First-principles data

compound & symmetry & system & theory & remark & result & experiment \\
\hline
Rh3NiGa2 & P4/mmm & - & PBEsol+DMFT & - & largest lasting moment of a d shell in the paramagnet 0.678 μB; largest instantaneous moment of a d shell 1.197 μB; mass enhancement of the quasiparticles 1.942 & - \\
SrNiSn2Pb & Imm2 & - & r²SCAN & - & mean distance from Sn to its nearest neighbour 2.535 Å & - \\
TiTaSn4 & I4/mcm & neutral Sn interstitial, 24-atom cell & LDA & - & density of states within about 0.4 eV of the Fermi level 0.559 states/eV per atom & - \\
LiCrS2 & C2/m & neutral Li vacancy, 32-atom cell & HSE06 & doubtful & net spin moment of the cell 0.000 μB; largest spin moment on one atom 2.918 μB & - \\
monoclinic YScPt2 & P21/m & Ta_Y, substitution level 1/8 & TM & doubtful: it includes the strain energy of another functional's geometry & substitution energy 1.5 eV & - \\
Hf5Co4Zn & P4/mmm & - & r²SCAN & - & density of states within about 0.2 eV of the Fermi level 0.428 states/eV per atom; spin polarisation near the Fermi level 62.55 %; largest spin moment on one atom 1.457 μB & - \\
trigonal Ni4Cu3In3 & P-3m1 & Au_Cu (6-fold site), substitution level 1/9 & SCAN & doubtful: it includes the strain energy of another functional's geometry & substitution energy -0.4 eV & - \\
MnFe2PdNi2 & - & (110) film, about 7 Å thick (on the ordered crystal's own axes), with V for the outermost Mn & PBEsol & doubtful & mean distance to the nearest neighbour 2.412 Å; height between the outermost atoms 5.799 Å; distance from a replaced site to the nearest atom of the rest of the film 2.444 Å & - \\
UCo & I213 & (110) surface, 4.4 Å film & r²SCAN & doubtful & work function 3.2 eV & - \\
monoclinic MgZr2 (10-11) surface & C2/m & 13.7 Å slab & MGGAC & - & work function 3.8 eV & - \\
Ti8Mn2Co3Rh3 & I4/mmm & - & MS0 & - & computed band gap 0.0 eV & - \\
YbPtSb & F-43m & neutral Sb-on-Pt antisite, 24-atom cell & PBEsol & - & density of states within about 0.4 eV of the Fermi level 5.347 states/eV per atom & - \\
CaMgSb & I4/mmm & (100) surface, 8.8 Å film & r²SCAN & - & work function 3.6 eV & - \\
Ta4WCr & P4/mmm & (110) surface, 6.7 Å film & r²SCAN & - & density of states within about 0.2 eV of the Fermi level 1.149 states/eV per atom & - \\
orthorhombic NaIn2I3 (001) surface & Immm & 21.5 Å slab & HSE06 & - & electron affinity 3.0 eV & - \\
monoclinic H2CuSe2O6 & P21/c & Bi_Cu, substitution level 1/4 & r²SCAN & not the ground state & lattice constant a 5.957 Å; lattice constant b 7.648 Å; lattice constant c 8.452 Å; mean distance from the doped site to its 4 nearest neighbours 2.316 Å; change in volume per atom 6.647 % & - \\
hexagonal MgIrGe (10-10) surface & P-62m & 11.4 Å slab & SevenNet-0 (machine-learned potential) & - & surface energy 1.1 J/m² & - \\
monoclinic TiMo6Co & C2/m & Ti_Mo^× (next to 2 Co, 10 Mo and 2 Ti), supercell of 24 atoms & PBEsol & - & density of states within about 0.4 eV of the Fermi level 0.913 states/eV per atom; spin polarisation near the Fermi level 0.13 %; net spin moment of the cell 4.895 μB; largest spin moment on one atom 1.330 μB & - \\
orthorhombic ordered Mg0.5Cd0.5Te (110) surface & Pmc21 & 4.0 Å slab & HSE12s & - & computed band gap 3.1 eV & - \\
monoclinic ordered Cd0.625Zn0.375Se & Cm & - & HISS & - & computed widest gap near the Fermi level 2.075 eV; computed gap between filled and empty levels 2.075 eV & - \\
monoclinic indium orthovanadate & C2/m & Hg_In (site 1 of 2), substitution level 1/4 & r²SCAN & doubtful & lattice constant a 10.21 Å; mean distance from the doped site to its 6 nearest neighbours 2.288 Å & - \\
trigonal In3Ga3N4As2 & P3m1 & Si_Ga (site 2 of 3), substitution level 1/9 & r²SCAN & - & substitution energy -0.3 eV & - \\
tetragonal Nb4N3 & - & - & r²SCAN & - & lattice constant a 4.396 Å; lattice constant c 8.615 Å & a = 4.386, c = 8.683 Å (γ) \\
tetragonal TiNi4Al5 & P4/mmm & Zn_Ni (site 2 of 2), substitution level 1/16 & r2SCAN+rVV10 & - & density of states within about 0.4 eV of the Fermi level 0.453 states/eV per atom & - \\
monoclinic Ca2AlGaAs2O2 & Cm & - & HSE06 & - & electron effective mass 0.29 electron masses & - \\
tetragonal PtGaSi (101) surface & P4/nmm & 10.1 Å slab & mTASK & doubtful & density of states within about 0.2 eV of the Fermi level 0.406 states/eV per atom & - \\
orthorhombic TaNbMoP3 & Amm2 & - & HSEsol & - & density of states within about 0.4 eV of the Fermi level 0.233 states/eV per atom & - \\
tetragonal Sr2MgAu (110) surface & P4/mmm & 13.4 Å slab & HSE06 & - & computed band gap 0.0 eV & - \\
rhombohedral La6TaO12 & R-3 & H_i^×, supercell of 38 atoms & HSEsol & - & density of states within about 0.4 eV of the Fermi level 0.599 states/eV per atom & - \\
tetragonal Li2MgTiO4 & I-4m2 & Ti_Mg^×, 40-atom supercell, referenced to the pure elements & MACE-MPA-0 (machine-learned potential) & - & formation energy -0.9 eV & - \\
rhombohedral Ca3Pd2 & R-3 & - & PBEsol & - & density of states within about 0.4 eV of the Fermi level 0.425 states/eV per atom & - \\
In2Ga2BAs5 & R3m & (11-20) surface, 4.0 Å film & r2SCAN+D3(BJ) & doubtful: it includes the strain energy of another functional's geometry & surface energy 0.5 J/m² & - \\